Simulation summary

At the vdW-DF level, neutral Pt_Al in tetragonal Al2PtSiSr in I4mm (supercell of 25 atoms) shows an average DOS within approximately ±0.4 eV of the Fermi level of 0.346 states/eV per atom.